Simulation summary

## V_O–N complex near the a-Al2O3/a-InGaZnO4 interface, 2.5 Å from interface 2 on the amorphous InGaZnO4 side
HSE06 results
remark: one site in one model; shallow levels aren't counted; includes a wider rearrangement of the stack
most stable defect charge state with the Fermi energy at the amorphous InGaZnO4 valence-band edge: 3 e
thermodynamically stable charge state for E_F at the a-InGaZnO4 CBM: -1 e

## an O vacancy with added N near the interface of amorphous SiO2 on amorphous InGaZnO4, 1.2 Å into the amorphous InGaZnO4 from interface 2
HISS results
remark: one site in one model; shallow levels aren't counted; includes a wider rearrangement of the stack; a charge that is stable in HSE06 wasn't tried in r2SCAN
most stable defect charge state with the Fermi energy at the amorphous InGaZnO4 valence-band edge: 3 e
thermodynamically stable charge state for E_F at the a-InGaZnO4 CBM: -1 e